First-principles data

Task: estimate the RPBE//rev-vdW-DF2 result for the formation of Zn(C2H5)* and C2H5* from Zn(C2H5)2* on the (110) facet of Mo already carrying 3.6 C2H5* per nm² (lateral cell area: 1.12 nm²) (remark: the layer rearranges into a higher form than its reference, and a lower one may exist; the top lies below the separated reactants or products).
Answer: energy of the activated complex relative to the reactant in the gas phase 0.26 eV and change in transition-state energy from the clean surface, with both energies relative to the gas 0.79 eV

Task: estimate the rev-vdW-DF2 result for the conversion of adsorbed dicarbonyl(cyclopentadienyl)ethylruthenium to Ru(C2H4)Cp(CO)2* + H* on Ru(0001) precovered by 3.1 C2H5 per nm² (lateral cell area: 1.59 nm²) (remark: this method missed its lab check on clean surfaces' barriers; the barrier may be too high, as the path starts above the reactants' lowest state; any barrier to entering the layer is left out).
Answer: energy of the activated complex relative to the reactant in the gas phase -1.58 eV